First-principles data

According to ωB97M-V/SMD//B3LYP-D4, the second intermediate in the aqueous cleavage of the Ga-As bond of Ga(OH)2(H2O)-AsH2 (a cluster model of GaAs) by HCl (3 further explicit waters, etchant at 1 mol/L, its parts already together, a path on which the metal first binds the new group; at this point: with the bond whole and a new group other than water on the metal) has a Ga-As WBO (bond to leaving group) of 0.43, an IAO-derived charge of the gallium center of 1.07 e, an IAO-derived partial atomic charge on the As being displaced of 0.29 e and a Ga–Cl Wiberg index for the newly created bond of 0.79.

At the ωB97M-V/SMD//B3LYP-D4 level, the third transition structure for aqueous oxidation of the Ga-As bond in Ga(OH)2(H2O)-AsH2 (GaAs cluster) by Br2 (3 further explicit waters, etchant at 1 mol/L, multistep oxidation; at this point: Ga-Br forms, Ga-As breaks and As-Br breaks) shows a Ga-As WBO (bond to leaving group) of 0.44 and a Wiberg bond order (WBO) of the forming gallium–bromine bond of 0.33.